First-principles data

compound	case	method	shortest Ga–Cl bond length [angstrom]	largest bonded Ga–Cl distance [angstrom]	adsorbate–surface Ga–O bond length [angstrom]	perpendicular height above the outermost heavy atom of the adsorbate-free substrate [angstrom]
α-quartz SiO2(0001) surface at a geminal hydroxyl coverage of 9.7 nm⁻²	Ga atom (bonded to 3 Cl, and to O of the surface) of intact adsorbed GaCl3, 0.70 nm⁻² coverage	r2SCAN+rVV10	2.13	2.17	1.99	1.8